Simulation summary

[ωB97M-V//ωB97X-D3(BJ)] gas-phase ligand exchange Rh(C2H4)2Cp + Al(CH3)3 → Rh(C2H4)2(CH3) + Al(CH3)2Cp (remark: not checked against measurements): enthalpy change from reactants to products at 298 K = 128.3 kJ/mol, reaction Gibbs free energy (T = 100 °C, p = 1 bar) = 123.5 kJ/mol, reaction Gibbs free energy (T = 200 °C, p = 1 bar) = 121.7 kJ/mol, reaction Gibbs free energy (T = 300 °C, p = 1 bar) = 119.8 kJ/mol, reaction Gibbs free energy (T = 400 °C, p = 1 bar) = 117.9 kJ/mol
[r²SCAN+rVV10] BF3 on hydroxylated α-Al2O3(0001) with 15.3 bridging OH per nm², associative (non-dissociative) adsorption at 0.73 nm⁻²: E_def(surface) = 0.64 eV, adsorbate distortion energy = 1.70 eV, adsorbate-slab interaction energy, excluding deformation energies = -3.93 eV, nonlocal vdW term of the adsorption energy = -0.23 eV, change in zero-point energy upon adsorption = 0.03 eV, highest harmonic vibrational frequency of the adsorbate = 1154 cm-1
[B3LYP-D4/C-PCM with no outer waters] [Ce(C6H4O2)(OH)(H2O)4] dissolved in water, distorted pentagonal bipyramidal, doublet, ligand bound by 2 phenolic O; ligand, in any protonation state: catecholate: bond length from Ce to the ligand's phenolic O = 2.389 Å, length of the Ce–O(H) bond = 2.259 angstrom, min. Ce–water bond length = 2.667 angstrom, Ce–H2O bond length (max) = 2.702 angstrom
[transition-state theory on optB88-vdW//r²SCAN+rVV10] OH-terminated amorphous SiO2 (4.1 OH nm⁻²), reaction O-H* + Ru(EtCp)2 → O-Ru(EtCp)* + EtCpH (Ru(EtCp)2 = bis(ethylcyclopentadienyl)ruthenium) at a full inhibitor layer of butanoic acid (bound by nPrCOOH + OH* → C4H7O2* + H2O; 3.4 per nm²), at a gas pressure of 10 Pa, in a 1.45 nm² simulation cell (remark: not checked against measurements; a higher saddle may lie on the way; one patch of a glass that a learned potential made; the slab has a lower form; with estimated vibrations): log10 of the site-normalised net rate (s⁻¹) at 150 °C, parallel reactions not considered = -37.2, log10 of the site-normalised net rate (s⁻¹) at 250 °C, parallel reactions not considered = -30.7, log10 of the site-normalised net rate (s⁻¹) at 350 °C, parallel reactions not considered = -26.3
[B3LYP-D4/C-PCM with no outer waters] aqueous [Hf(HO2)(OH)(H2O)5]²⁺, distorted dodecahedral, singlet, ligand bound by 1 O and 1 OH, protonated at coordinated O; ligand, in any protonation state: peroxide: Hf–O bond distance to the ligand = 2.087 angstrom, bond length from Hf to the ligand's OH = 2.320 Å, length of the Hf–O(H) bond = 1.983 angstrom, min. Hf–water bond length = 2.248 angstrom, Hf–H2O bond length (max) = 2.293 angstrom
[RPBE//r²SCAN+rVV10] 5-fold site of α-AlF3(01-12), reaction Al* + 3 F* + 2 Zn(C2H5)2(g) → Al vacancy + AlF(C2H5)2(g) + 2 ZnF(C2H5)(g) at a top Al atom (originally bonded to 5 F), lateral cell area of 1.92 nm² (remark: r2SCAN+rVV10 missed its lab check on which materials etch): overall reaction energy, normalised to the number of atoms removed = 4.47 eV
[B2GP-PLYP-D3(BJ)//ωB97X-D3(BJ)] gaseous MoMeCl4, name: tetrachloro(methyl)molybdenum (remark: not checked against measurements): vertical ionization energy = 8.56 eV, IP_ad (cation rearranges during geometry optimization) = 8.20 eV, vertical electron affinity EA_v = 3.09 eV, EA (adiabatic) = 3.55 eV, anion vertical detachment energy = 3.71 eV
[rev-vdW-DF2//r²SCAN+rVV10] clean Ru(0001), reaction [C4H7O]* + Hf(MeCp)2Me(OMe) → Me* + [C4H7O]Hf(MeCp)2(OMe)* (Hf(MeCp)2Me(OMe) = methoxo(methyl)bis(methylcyclopentadienyl)hafnium) at a full inhibitor layer of butanal (bound by butanal → C4H7O* + ½ H2; 3.8 per nm²), lateral cell area: 1.57 nm² (remark: not checked against measurements; a product has no bond to the surface, and might desorb): reaction energy from the separated reactants to the adsorbed products = -0.83 eV